DFT (r2SCAN) run on Li2Si2O5 in Aem2, (100) surface finished: ionization energy = 7.1 eV
r2SCAN+rVV10 run on KMoOCl2F3 in P-1, (001) surface finished: ionization energy = 8.4 eV
DFT (r2SCAN) run on ordered Hf₀.₅Ti₀.₅O₂(111̄) in P2₁/c, No. 14 finished: ionization energy = 7.5 eV
r2SCAN+rVV10 run on PdTl₂As₄Se₈(011) in P1̄, No. 2 finished: ionization energy = 5.4 eV
DFT (r2SCAN) run on ordered Ge₀.₅Si₀.₅(101̄4) in R3̄m, No. 166 finished: ionization energy = 5.0 eV
DFT (r2SCAN) run on Hg2MoO4 in P2/c, (10-2) surface finished: ionization energy = 7.1 eV
DFT (r2SCAN) run on V₃Mg₄NaO₁₂(102) in I4̄2d, No. 122 finished: ionization energy = 6.3 eV
DFT (r2SCAN) run on wurtzite GaP in P63mc, (10-10) surface finished: ionization energy = 5.4 eV; vs experimental value: GaP (F-43m): ionisation energy 5.83 eV (photothreshold)